Formula & Space group & System & Method & Remark & Result \\
\hline
GaAl$_2$P$_3$ & P3m1, No. 156 & -2.4% strain applied along the [0001] axis & TASK & - & computed minimum direct band gap 2.867 eV \\
Ti$_6$SnSb$_2$ & P$\bar{6}$2m, No. 189 & - & SevenNet-l3i5 (machine-learned potential) & doubtful: it relaxed to a cell whose proportions differ from the given one's by over 8% & bulk elastic modulus 117 GPa \\
TaZn$_3$ & Pm$\bar{3}$m, No. 221 & - & r2SCAN+rVV10 & - & computed energy gap 0.00 eV \\
Sc6InAgZn4 & I4/mmm & - & DFT-PBEsol & without LO-TO splitting & highest optical phonon frequency at Γ 246 cm-1 \\
Sn$_3$TeSe$_5$ & R3, No. 146 & - & r2SCAN+D3(BJ) & - & volumetric mass density 5.909 g/cm^3; average nearest-neighbor distance ⟨d$_{NN}$⟩ 2.731 Å; length of lattice vector a 6.711 Å; unit-cell edge length c 18.99 Å; average distance from the Sn site to its 6 nearest neighbors 2.752 Å \\
Zn8SeTe7 & P3m1 & - & DFT-HSE06 & - & V/N 28.3 Å³ per atom \\
Ba4PtP & P2/m & - & DFT-HSE06 & - & minimum optical phonon frequency ω$_{min}$ at the Γ point (imaginary modes negative) 46.76 cm-1 \\
CdGa$_4$Bi$_4$Se & R3m, No. 160 & - & DFT-r2SCAN & - & volumetric mass density 6.895 g/cm^3; average nearest-neighbor distance ⟨d$_{NN}$⟩ 2.684 Å; length of lattice vector a 4.470 Å; unit-cell edge length c 54.55 Å; average distance from the Bi site to its 4 nearest neighbors 2.750 Å \\